formula & space group & system & theory & result \\
\hline
TaWS2Se2 & Cm & sheet, 3 layers & rVV10 & electronic density of states near the Fermi level (within about 0.2 eV) 0.520 states/eV per atom \\
ScGeSe3 & Cmc21 & - & LDA (VWN) & electronic density of states near the Fermi level (within about 0.2 eV) 0.284 states/eV per atom \\
(0 0 1) MnSe2O5 surface & C2/c, no. 15 & 5.1 Å slab & r2SCAN+rVV10 & net magnetic moment μ 0.6 μ_B/atom \\
(1 0 0) Fe2Co2Ni surface & I4mm, no. 107 & 3.7 Å slab & PBEsol & surface energy σ 2.8 J/m² \\